* LaRu2Ge2 (I4/mmm), +1% biaxial strain in the (110) plane: DFT-PBEsol strain component in the direction normal to (110) -0.598 %
* Fe3Co5 (Amm2): DFT-PBEsol a-axis lattice constant 4.095 Å, unit-cell parameter b 4.907 Å, unit-cell edge length c 8.522 Å, ρ 8.962 g/cc, mean nearest-neighbour distance 2.435 Å, min. Fe–1NN distance 2.422 Å